Computed values

crystal & symmetry & system & functional & remark & result & measured \\
\hline
4H-SiC & P6$_3$mc & -1% biaxial strain in the (11-20) plane & GW (G0W0@PBEsol) & - & calculated direct gap E$_g$,dir 4.292 eV & unstrained SiC (3C, F-43m): smallest direct gap = 6.0 eV (298 K) \\
W$_4$Se$_5$S$_3$ & Cm & -1.2% biaxial strain in the (100) plane & PBE+D3(BJ) & - & atomic volume 18.6 Å3/atom & - \\
L12 Ni$_3$Fe & - & - & r²SCAN & doubtful & average Fermi velocity 3.982 10⁵ m/s & - \\
Li2CdMn3O8 & R-3m & -1.5% biaxial strain in the (11-20) plane & GGA-PBE & - & unit-cell edge length a 5.740 angstrom; c-axis length 16.32 angstrom; mass density 4.435 g cm⁻³; mean NN distance 1.912 angstrom; shortest O–neighbor distance in the first coordination shell 1.856 angstrom; first-shell O bond distance (max.) 1.955 angstrom & - \\